Computed values

Cs2K4HgS3 in #160, gap: HSE06, wavelength: 589, thickness: 500
functional: an independent-particle absorption spectrum (r²SCAN+rVV10, shifted to HSE06's gap)
calculated absorption onset relative to the band gap: 0.00 eV
variation of the optical absorption onset with polarisation: 0.00 eV
absorption coefficient at 589 nm: 3.03 per μm
theoretical maximum solar cell efficiency for a film 500 nm thick: 25.1 %
RI at 589 nm: 2.14
birefringence (λ = 589 nm): 0.236

sulvanite-type Cu3TaS4
functional: r²SCAN, at 300 K with vibrations
r2SCAN volume at room temperature including vibrational effects: 21.03 Å³/atom

AgBrF4 in #140
functional: r²SCAN+rVV10
magnetization M: 0.0 μB per atom

LiTcN2 in #194, temperature: 300
functional: Boltzmann equation in r²SCAN
BTE-calculated mean phonon thermal conductivity κ_ph at room temperature using the r²SCAN functional: 43.45 W m-1 K-1

Os3Ge7 in #229
functional: r2SCAN
D_calc: 10.78 g/cm³
ΔE vs. competing phases: 58 meV atom⁻¹
atomization energy per atom: 5.15 eV/atom
total density of states (TDOS) at E_F: 0.45 per eV per atom

BaHg2 in P6/mmm
functional: r2SCAN
electron-phonon resistivity at 300 K: 48 μΩ-cm

ThRu2SiC in Cmcm, wavelength: 450, thickness: 10
functional: PBEsol, for the best-conducting or the mean polarisation
lowest plasmon resonance energy (max-conductivity or avg. polarization): 16.57 eV

Mg2Sb in #216
functional: r2SCAN
optical transmission window width above the lowest-energy plasmon: 0.00 eV
width of the spectral range with hyperbolic behavior: 0.00 eV
chroma: 17
lightness L*: 76
CIELAB red–green component: -2
CIELAB yellow-blue coordinate b*: -17

RbKSe in #62
functional: r²SCAN+rVV10
formation energy per atom: -1.3 eV/atom

Na2Ca3AuSb3 in #38
functional: LAK
D_calc: 4.81 g/cm³

Ga2Al5Ge3Sb6 in #44
functional: PBEsol, at 300 K with vibrations
atomic volume at room temperature with phonon contributions (PBEsol): 27.67 Å³/atom

RbAgSe in P4/nmm
functional: r2SCAN
calculated direct gap E_g^dir: 0.97 eV